Computed values

With rSCAN, we obtain for B2 NiMn (Pm-3m, no. 221) a DOS near E_F (about ±0.2 eV) of 0.533 states/eV per atom, a spin polarization around the Fermi energy of -40.60 % and a maximum atom-resolved spin moment of 3.833 μB. Calculations on TiWIr2 (P4/mmm) with SCAN yield an average volume per atom of 14.5 Å³ per atom. With MACE-MPA-0 (machine-learned potential), we obtain for ordered Si0.125Ge0.875 (Pmm2, no. 25) (+2.25% shear, axes [100] and [010]) a lowest Γ-point phonon frequency excluding acoustic modes (imaginary reported as negative) of 79.81 cm⁻¹. Calculations on InGaAlP3 (Imm2) (+3% biaxial strain in the (001) plane, other dimensions held) with GLLB-SC yield a calculated E_g of 1.98 eV.